Simulation summary

Compound	Case	Theory	Remark	Hf 4f7/2 binding energy shift relative to the substrate peak [eV]
hydroxylated m-HfO<sub>2</sub>(-111) slab with 2.3 singly coordinated and 2.3 bridge-bonded OH groups per nm² of surface	surface Hf atom (bonded to 6 O and H, and to C of the adsorbate; 1.8 Å below the adsorbate-free surface's top heavy atom) beside intact adsorbed BMe3, surface coverage 0.76 nm⁻²	HSE06 ΔSCF on r2SCAN+rVV10 geometries	its lab check passed, but had no case like this; less sure for a transition metal in a compound	0.20